DFT results

Formula & Space group & System & Method & Remark & Phonon thermal conductivity at 300 K including only the defect's force-constant perturbation and not its mass [W m-1 K-1] \\
\hline
wurtzite GaN & P63mc & interstitial P, neutral, 1 unpaired electron, 1e20 defects/cm³, averaged over directions & HSE06 (partly with r2SCAN force constants) + T-matrix and Boltzmann transport & the same calculation in r2SCAN missed its lab check; leaves out scattering by the defect's spin or reorientation; from a small supercell, whose images affect the defect strongly & 109 \\